Computed values

Within r2SCAN-D4//PBE0-D3(BJ), the gas-phase reaction PbBr → Pb + Br (remark: spin-orbit coupling is treated only roughly) is found to have a BDE at 298 K of 271.2 kJ/mol.
Within ωB97M-V//PBE0-D3(BJ), the gas-phase reaction TiPh(NMe2)3 → Ti(NMe2)3 + Ph (remark: not checked against measurements; unsure, as CCSD(T) disagrees) is found to have a BDE at 298 K of 312.0 kJ/mol, a ΔrG (298 K, 1 bar) of 258 kJ/mol, a ΔrG (500 K, 1 bar) of 219 kJ/mol and a ΔrG (700 K, 1 bar) of 181 kJ/mol.
Within CCSD(T)//PBE0-D3(BJ), the gas-phase reaction GeMe3(SiH3) → GeMe3 + SiH3 is found to have a BDE at 298 K of 309.8 kJ/mol.
the gas-phase reaction Ti(OEt)4 → Ti(OEt)3 + OEt was studied in PBE0-D3(BJ) (remark: not checked against measurements), where its BDE at 298 K equals 374.8 kJ/mol and its reaction entropy at a temperature of 298 K and a pressure of 1 bar equals 210 J/(mol K).
the gas-phase reaction AlCl2(NEtMe) → AlCl(NEtMe) + Cl was studied in r2SCAN-D4//PBE0-D3(BJ) (remark: not checked against measurements), where its BDE at 298 K equals 484.1 kJ/mol.
Within PBE0-D3(BJ), the gas-phase reaction SnCl3(OiPr) → SnCl2(OiPr) + Cl is found to have a BDE at 298 K of 344.9 kJ/mol and a reaction entropy at a temperature of 298 K and a pressure of 1 bar of 142 J/(mol K).
the gas-phase reaction SiCl → Si + Cl was studied in CCSD(T)//PBE0-D3(BJ), where its BDE at 298 K equals 413.7 kJ/mol.
Within r2SCAN-D4//PBE0-D3(BJ), the gas-phase reaction Mo(iBu)F5 → MoF5 + iBu is found to have a BDE at 298 K of 125.8 kJ/mol.
Within ωB97M-V//PBE0-D3(BJ), the gas-phase reaction MoO3 → MoO2 + O (remark: not checked against measurements) is found to have a BDE at 298 K of 556.0 kJ/mol, a ΔrG (298 K, 1 bar) of 510 kJ/mol, a ΔrG (500 K, 1 bar) of 479 kJ/mol and a ΔrG (700 K, 1 bar) of 448 kJ/mol.
Within CCSD(T)//PBE0-D3(BJ), the gas-phase reaction Li(triaz) → Li + triaz (triaz: 1,3-diisopropyltriazenido) (remark: not checked against measurements; the program warned about an electronic state) is found to have a BDE at 298 K of 399.1 kJ/mol.
Within r2SCAN-D4//PBE0-D3(BJ), the gas-phase reaction Pt(CO)3(PEt3) → Pt(CO)3 + PEt3 (remark: not checked against measurements) is found to have a BDE at 298 K of 132.2 kJ/mol.
Within r2SCAN-D4//PBE0-D3(BJ), the gas-phase reaction Cu(OAc)2 → Cu(OAc) + OAc (remark: not checked against measurements) is found to have a BDE at 298 K of 371.9 kJ/mol.